Simulation summary

orthorhombic ordered Ga0.5Al0.5N [#31], -3% (001) biaxial strain
functional: r2SCAN+D3(BJ)
calculated minimum direct energy gap: 3.542 eV

Cu2ZnSiSe2Te2 [Fmm2]
functional: LDA
G_Hill: 29.65 GPa
modulus of elasticity (Hill average): 77.86 GPa
Γ-point frequency of the computational cell's topmost phonon branch: 373.1 cm-1
Poisson's ratio from the Hill-averaged bulk and shear moduli: 0.313
isotropic aggregate VP: 4.359 km/s
S-wave velocity of the polycrystalline material: 2.275 km/s

tetragonal CsKNa2S2 [#99]
functional: PET-OMAD-S+D3(BJ) (machine-learned potential)
volume per atom: 26 Å^3/atom

GaAl2N3 [P-3m1], +2.4% shear strain between [0001] and [1-100]
functional: r2SCAN
energy difference ΔE with respect to the unstrained lattice: 2.732 meV/atom
shear stress σs: 4.209 GPa

Sn3S5Se [Cm]
functional: r2SCAN+D3(BJ)
remark: doubtful
effective mass of electrons: 0.42 m_0

rhombohedral InAlO3 [#155]
functional: mBJ
effective mass of electrons: 0.36 m_0

K3RbGe2As4 [Cm], +1% uniaxial strain along [100]
functional: r2SCAN
remark: doubtful
average electronic part of the relative permittivity: 6.023
static refractive index n(0) averaged over directions: 2.454

rhombohedral Al7As5Sb2 [#160]
functional: LDA
orientationally averaged effective hole mass (harmonic average): 0.277 m_0